| crystal | case | functional | smallest-magnitude principal value of the ¹⁴N hyperfine tensor [MHz] | intermediate-magnitude principal value of the ¹⁴N hyperfine tensor [MHz] | A(¹⁴N) principal value (largest in magnitude) [MHz] | core polarisation term of the ¹⁴N isotropic HFCC [MHz] |
|---|---|---|---|---|---|---|
| 2H-AlN | palladium substitutional on aluminum, charge 0, spin 3/2, about C3v symmetry, nucleus: N with 4 Al at 1.88 to 1.90 Å, 4.8 Å from the atom with the most spin, mean of 6 alike | HSE06 | 0.40 | 0.41 | 1.34 | -0.26 |
| alpha-GaN | silver substitutional on gallium, charge 0, spin 1, about Cs symmetry, nucleus: N with 3 Ga at 1.89 to 1.92 Å and 1 Ag at 2.13 Å, 3.49 Å from the atom with the most spin, mean of 2 alike | HSE06 | 0.15 | 1.87 | 12.8 | -4.72 |